First-principles data

With HSE06, we obtain for TaNbC (space group Cm, monoclinic) an aggregate compressional wave velocity VP of 6.394 km/s, a speed of sound (shear waves, polycrystal) of 3.539 km/s and a Debye temperature derived from elastic moduli of 489.9 K.
Calculations on Rb3RhF6 (space group R-3, rhombohedral) with LDA yield a theoretical band-gap energy of 2.2 eV.
With AM05, we obtain for Sc2TiB6 (space group P6/mmm) a theoretical band-gap energy of 0.0 eV.
With r2SCAN-L, we obtain for D019 MoIr3 ((0001)-plane biaxial strain: -0.75%) a density of states within about 0.2 eV of the Fermi energy of 0.634 states/eV per atom, a strain energy of 3.837 meV per atom and an average in-plane normal stress (+ tensile, − compressive) of -5.227 GPa.
Calculations on LaRu2Al2 (space group I4/mmm, tetragonal) with HSE06 (remark: doubtful: the cell is unstable against strain in DFT) yield a stiffness matrix element C44 of 17.91 GPa, a VRH Poisson's ratio of 0.335, an aggregate compressional wave velocity VP of 4.693 km/s, a speed of sound (shear waves, polycrystal) of 2.340 km/s and a Debye temperature derived from elastic moduli of 292.9 K.
With PBEsol, we obtain for NbAuLi (space group Cmme, orthorhombic) (under 12 GPa) a density of states within about 0.2 eV of the Fermi energy of 0.519 states/eV per atom.
With PET-OMAD-S (machine-learned potential), we obtain for Ga2Al2As3Sb (space group R3m, rhombohedral) a lowest Γ-point phonon frequency excluding acoustic modes (imaginary reported as negative) of 43.50 cm⁻¹, a κl,avg (300 K) of 20.10 W/(m K), a lattice thermal conductivity perpendicular to the c axis at 300 K of 24.09 W/(m K) and an isotopically pure lattice thermal conductivity κ_pure at 300 K, averaged over x, y and z of 20.34 W/(m K).
Calculations on Al3B3As4Sb2 (space group P3m1) (-1.5% biaxial strain in the (0001) plane) with PBEsol yield an atomic volume of 19 Å³/atom.
With PBEsol, we obtain for Li3Zn (space group P-6m2) a product of resistivity and electron mean free path in the ab plane of 8.571 10⁻¹⁶ Ω m² and an out-of-plane (c-axis) ρλ product of 11.89 10⁻¹⁶ Ω m².
Calculations on RbScTe2 (space group R-3m, rhombohedral) with HSE06 yield an electron band mass of 0.57 mₑ.
With PET-OMat-S (machine-learned potential), we obtain for NbTa7 (space group P4/mmm, tetragonal) an atomic volume of 18 Å³/atom.
Calculations on Cu3AsO2Se2 (space group C2, monoclinic) with LDA yield a density of states within about 0.2 eV of the Fermi energy of 0.611 states/eV per atom.
Calculations on CaLa3 (space group P-6m2, hexagonal) with HSE12s (remark: doubtful) yield a mean magnitude of the group velocity on the Fermi surface of 2.149 10⁵ m/s.
With MACE-MPA-0 (machine-learned potential), we obtain for Ti2Se3 (space group R-3c, rhombohedral) ((0001)-plane biaxial strain: +0.5%) an atomic volume of 21 Å³/atom.
Calculations on Cd2Sc3InO8 (space group R-3m, rhombohedral) ((0001)-plane biaxial strain: -2.4%) with HSE06 yield a theoretical band-gap energy of 4.1 eV.
Calculations on Mg2Al2Te4Se (space group P-3m1) with rVV10 yield an atomic volume of 29 Å³/atom.
Calculations on Ca2LaBiO6 (space group R-3, rhombohedral) with PBEsol yield an atomic volume of 15 Å³/atom.
With PBEsol, we obtain for RbCa3ZnPAs2 (space group Pmm2, orthorhombic) (remark: without LO-TO splitting) a highest phonon wavenumber at q = 0 (without LO–TO splitting) of 279 cm⁻¹.
With rigid-ion Morse (force field), we obtain for Mg2ZnO3 (space group Immm, orthorhombic) (+2.4% shear, axes [010] and [100]) a strain energy of 1.868 meV per atom and a shear stress of 2.662 GPa.
With PBEsol, we obtain for Mg3Zn2Se5 (space group I-4m2) (+1% uniaxial strain along [110]) a lowest Γ-point phonon frequency excluding acoustic modes (imaginary reported as negative) of 46.08 cm⁻¹, a one-third of the trace of the high-frequency dielectric tensor of 5.684 and a static refractive index n(0) averaged over directions of 2.384.
With GW (G₀W₀@HSE06), we obtain for Mg4HfGe3O12 (space group P-1, triclinic) a theoretical band-gap energy of 6.2 eV.
Calculations on Ga2SSe2 (space group Imm2) with PET-OMat-S (machine-learned potential) yield a modulus of rigidity (Hill average) of 19.90 GPa, an E_Hill of 47.32 GPa, a VRH Poisson's ratio of 0.189, an aggregate compressional wave velocity VP of 3.470 km/s, a speed of sound (shear waves, polycrystal) of 2.149 km/s and a Debye temperature derived from elastic moduli of 240.0 K.
Calculations on W2IrPt (space group P4/mmm, tetragonal) with vdW-DF-cx yield an atomic volume of 15 Å³/atom.
With PBEsol+DMFT, we obtain for TiAl2 (space group P63/mmc) (on the lattice of ScAl2) a maximum PM-phase persistent d-shell moment of 0.203 μ_B, a largest instantaneous d-shell moment m_inst of 1.679 μ_B and a m*/m_band of 1.245.